Simulation summary

rhombohedral In₂B₃Sb₅ (space group R3m)
functional: HSE06 hybrid DFT
volume: 24 Å³/atom

Sn2HfGeN4 (space group Cm), +1% uniaxial strain along [010]
functional: rev-vdW-DF2
calculated min. direct gap: 1.709 eV

trigonal ordered Sc₀.₅In₀.₂₅Ga₀.₂₅N (space group P3m1)
functional: PBEsol on HSE06 bands+SOC
300 K ab-plane hole mobility μh: 30.59 cm² V⁻¹ s⁻¹
μh (∥ c, 300 K): 0.049 cm² V⁻¹ s⁻¹
hole mobility along the stress direction at room temperature: 0.049 cm² V⁻¹ s⁻¹
average μh normal to the stress axis at room temperature: 30.59 cm² V⁻¹ s⁻¹

SrZnSi (space group P63/mmc)
functional: DFT-LDA
N(E) within ~0.2 eV of EF: 0.247 states/eV per atom

tetragonal K₃InBr₄ (space group I4/mmm), biaxial ε∥ = +2.4%, (001) plane
functional: r2SCAN meta-GGA
remark: without LO-TO splitting
highest-frequency Γ mode without LO–TO splitting: 127 1/cm

ScRhPtSn (space group I-4m2)
functional: DFT (PBEsol)
bulk modulus B: 172 GPa

triclinic Sn₂PdTeS₄Se (space group P1)
functional: rVV10
E_form: -0.4 eV per atom

tetragonal K₂CaCdSb₂ (space group P-4m2)
functional: mTASK
calculated energy band gap: 2.1 eV

tetragonal Cu₂CaGeTe₄ (space group I-42m), biaxial ε∥ = -0.8%, (100) plane
functional: HSE06 hybrid DFT
c: 11.29 Å
D_calc: 5.111 g/cc
mean nearest-neighbor separation: 2.664 Å
minimum first-shell distance around Ge: 2.595 Å
maximum first-shell bond length around germanium: 2.595 Å
strain perpendicular to the (100) plane: 1.037 %

rhombohedral MgIn₂GeO₆ (space group R3)
functional: SevenNet-0+D3(BJ) (machine-learned potential)
E_form: -1.9 eV per atom

tetragonal BaCa₄Mg (space group P4/mmm)
functional: SevenNet-0 (machine-learned potential)
E_form: 0.0 eV per atom

trigonal RbCdSbBr₆ (space group P312)
functional: r2SCAN+SOC
E_form: -1.2 eV per atom

tetragonal ordered Sr₁.₅Ca₀.₅Ga (space group P4/mmm)
functional: DFT-LDA
E_form: -0.3 eV per atom

monoclinic NaSr₂LaSe₄ (space group P2/m), biaxial ε∥ = -1%, (001) plane
functional: vdW-DF
volume: 31 Å³/atom

hexagonal PtZnGa (space group P-62m)
functional: PET-OMat-S (machine-learned potential)
E_form: -0.5 eV per atom

trigonal Hf₂SnS₂Se₄ (space group P3m1), biaxial ε∥ = +1.5%, (0001) plane
functional: r2SCAN+D3(BJ)
remark: without LO-TO splitting
highest-frequency Γ mode without LO–TO splitting: 321 1/cm

tetragonal Hf₈Ag₂CuNi (space group I4/mmm)
functional: r2SCAN meta-GGA
volume: 19 Å³/atom

beta-cristobalite aluminium orthophosphate (space group F-43m)
functional: DFT (PBEsol)
E_form: -2.6 eV per atom
experimental value: AlPO4 (α, berlinite): formation enthalpy = -1733.8 kJ/mol, or -2.995 eV/atom (298.15 K)

cubic MgCoSb (space group F-43m)
functional: DFT (PBEsol)
C44: 44.34 GPa
Poisson's ratio νH in the Hill approximation: 0.293
longitudinal sound speed in the polycrystalline material: 5.040 km/s
transverse sound velocity vt of the polycrystalline aggregate: 2.726 km/s
Debye temperature from elastic constants: 346.9 K

NbP (space group R3m)
functional: r2SCAN meta-GGA
in-plane ρ0 × λ (⊥ c): 10.66 10⁻¹⁶ Ω m²
bulk resistivity × MFP, c direction: 9.505 10⁻¹⁶ Ω m²

trigonal Al₆As₅N (space group P31m)
functional: r2SCAN meta-GGA
E_form: -0.7 eV per atom

Ca4Zn4Si3Ge (space group Imm2)
functional: HSEsol
N(E) within ~0.4 eV of EF: 0.178 states/eV per atom
alloy formation enthalpy from the P63/mmc parent compounds CaZnSi and CaZnGe: 0.264 meV per atom

tetragonal Ta₅W (space group P4/mmm)
functional: HSE06 hybrid DFT
lowest zone-centre optic mode frequency (negative when imaginary): 42.42 1/cm

trigonal MgHfCu₂Ga₂ (space group P-3m1)
functional: BEEF-vdW
volume: 17 Å³/atom